Task: estimate the r²SCAN result for BiBa2O6 (Fm-3m).
Answer: ρ_calc 6.539 g/cm^3, mean NN distance 2.264 Å, cell parameter a 8.381 Å and average distance from the Bi site to its 6 nearest neighbors 2.064 Å

In experiments on unstrained Ca2Si (PbCl2 type, Pnma), the density is 2.17 g/cm³.
Task: estimate the r²SCAN result for Ca2Si (Fm-3m) (+1.5% axial strain in the [001] direction).
Answer: ρ_calc 1.931 g/cm^3, mean NN distance 3.115 Å, shortest center-to-vertex distance in the Ca coordination polyhedron 3.115 Å, longest Ca–X distance (X = first-shell neighbor) 3.115 Å and average lateral strain -0.202 %

Q: What does r²SCAN give for MoTaTi2Si4 (Pmm2)?
A: The ρ_calc is 6.693 g/cm^3, the mean NN distance is 2.612 Å, the cell parameter a is 3.005 Å, the b-axis lattice constant is 8.075 Å, the length of lattice vector c is 4.958 Å and the average distance from the Ta site to its 12 nearest neighbors is 2.792 Å.

Q: What does r²SCAN give for Al3In3SbAs5 (Cm)?
A: The ρ_calc is 4.699 g/cm^3, the mean NN distance is 2.529 Å, the cell parameter a is 7.318 Å, the b-axis lattice constant is 12.62 Å, the length of lattice vector c is 7.467 Å and the angle β between the conventional lattice vectors a and c is 109.1 deg.

Q: What does r²SCAN give for Ag3NaSiSe4 (P-43m)?
A: The ρ_calc is 4.245 g/cm^3, the mean NN distance is 2.543 Å, the cell parameter a is 6.464 Å and the average distance from the Si site to its 4 nearest neighbors is 2.314 Å.

Q: What does r²SCAN give for In2Ag2TeS3 (C2)?
A: The ρ_calc is 5.202 g/cm^3, the mean NN distance is 2.545 Å, the cell parameter a is 13.08 Å, the b-axis lattice constant is 5.978 Å, the length of lattice vector c is 6.116 Å and the angle β between the conventional lattice vectors a and c is 116.7 deg.

Task: estimate the GGA-PBEsol result for Al3Co4Ge (P4/mmm).
Answer: ρ_calc 7.097 g/cm^3, mean NN distance 2.437 Å, cell parameter a 2.836 Å, length of lattice vector c 11.32 Å and Co-site bond distance averaged over the first neighbor shell 2.556 Å

Task: estimate the r²SCAN result for Mg3Zn3Se5Te (P3m1).
Answer: ρ_calc 4.293 g/cm^3, mean NN distance 2.518 Å, cell parameter a 4.151 Å, length of lattice vector c 20.52 Å and average distance from the Mg site to its 4 nearest neighbors 2.593 Å

Q: What does r²SCAN give for Zn3BeS4 (R3m)?
A: The ρ_calc is 3.785 g/cm^3, the mean NN distance is 2.245 Å, the cell parameter a is 3.722 Å, the length of lattice vector c is 36.59 Å and the min. NN distance for Zn is 2.306 Å.

Q: What does rVV10 give for AlGaLa2 (R3m)?
A: The ρ_calc is 5.642 g/cm^3, the mean NN distance is 2.938 Å, the cell parameter a is 4.685 Å and the average distance from the La site to its 6 nearest neighbors is 3.246 Å.

Q: What does GGA-PBEsol give for FeLaSr (Cmcm)?
A: The ρ_calc is 4.970 g/cm^3, the mean NN distance is 3.011 Å, the cell parameter a is 4.033 Å, the b-axis lattice constant is 24.09 Å, the length of lattice vector c is 3.885 Å and the average distance from the Fe site to its 2 nearest neighbors is 2.221 Å.

Task: estimate the r²SCAN result for TiY3N4 (Pm).
Answer: ρ_calc 4.892 g/cm^3, mean NN distance 2.123 Å, cell parameter a 4.892 Å, b-axis lattice constant 3.892 Å, length of lattice vector c 6.609 Å and angle β between the conventional lattice vectors a and c 90.00 deg

Task: estimate the GGA-PBEsol result for AgLi3SrBa3As4 (Cm).
Answer: ρ_calc 5.011 g/cm^3, mean NN distance 2.860 Å, cell parameter a 18.83 Å, b-axis lattice constant 4.552 Å, length of lattice vector c 7.894 Å and angle β between the conventional lattice vectors a and c 114.7 deg

Task: estimate the r²SCAN result for chalcopyrite InAuTe2.
Answer: ρ_calc 7.055 g/cm^3, mean NN distance 2.765 Å, cell parameter a 6.440 Å, length of lattice vector c 12.87 Å and average distance from the In site to its 4 nearest neighbors 2.835 Å

Task: estimate the r²SCAN result for ScZrY2P2 (Immm).
Answer: ρ_calc 4.987 g/cm^3, mean NN distance 2.870 Å, average distance from Sc to its 8 nearest neighbors 2.844 Å and average distance from Zr to its 8 nearest neighbors 2.840 Å

Task: estimate the GGA-PBEsol result for Y2Cl3I3 (P-6).
Answer: ρ_calc 4.643 g/cm^3, mean NN distance 2.892 Å, cell parameter a 8.327 Å, length of lattice vector c 3.960 Å and average distance from the Y site to its 9 nearest neighbors 3.067 Å

Q: What does r²SCAN give for AlMoTi2 (Ama2)?
A: The ρ_calc is 5.678 g/cm^3, the mean NN distance is 2.539 Å, the cell parameter a is 5.119 Å, the b-axis lattice constant is 7.117 Å, the length of lattice vector c is 7.021 Å and the average distance from the Ti site to its 14 nearest neighbors is 2.932 Å.

In experiments on Ta2O5 (phase not stated), the density is 8.2 g/cm³ (given as specific gravity).
Task: estimate the rVV10 result for Ta2O5 (Pmmn).
Answer: ρ_calc 7.356 g/cm^3, mean NN distance 1.952 Å, cell parameter a 3.875 Å, b-axis lattice constant 13.20 Å and average distance from the Ta site to its 5 nearest neighbors 1.967 Å

Measurements on unstrained BeO (P63mc) find a density of 3.01 g/cm³ (theoretical density).
Q: What does r²SCAN give for zinc-blende BeO (biaxial ε_∥ = -3%, (001) plane)?
A: The ρ_calc is 3.138 g/cm^3, the mean NN distance is 1.627 Å, the shortest center-to-vertex distance in the Be coordination polyhedron is 1.627 Å, the longest Be–X distance (X = first-shell neighbor) is 1.627 Å and the strain component in the direction normal to (001) is 2.444 %.

Task: estimate the r²SCAN result for Na2ZnGeSeS3 (Cm).
Answer: ρ_calc 3.369 g/cm^3, mean NN distance 2.401 Å, cell parameter a 7.417 Å, b-axis lattice constant 7.508 Å, length of lattice vector c 6.660 Å and angle β between the conventional lattice vectors a and c 107.3 deg

Task: estimate the r²SCAN result for YBa2AsO6 (Fm-3m).
Answer: ρ_calc 6.446 g/cm^3, mean NN distance 2.108 Å, cell parameter a 8.197 Å and average distance from the Y site to its 6 nearest neighbors 2.236 Å

Q: What does r²SCAN give for HgMn3S2Se2 (R3m) (remark: not the ground state)?
A: The ρ_calc is 4.884 g/cm^3, the mean NN distance is 2.498 Å, the cell parameter a is 4.136 Å, the length of lattice vector c is 40.43 Å and the average distance from the Mn site to its 4 nearest neighbors is 2.522 Å.

Task: estimate the r²SCAN result for PtCsH2 (Cmcm).
Answer: ρ_calc 6.158 g/cm^3, mean NN distance 2.057 Å, cell parameter a 5.744 Å, b-axis lattice constant 11.60 Å, length of lattice vector c 5.341 Å and average distance from the Cs site to its 8 nearest neighbors 3.273 Å

Task: estimate the r²SCAN result for AlPdHfLi (F-43m).
Answer: ρ_calc 8.526 g/cm^3, mean NN distance 2.722 Å, cell parameter a 6.286 Å and average distance from the Hf site to its 8 nearest neighbors 2.722 Å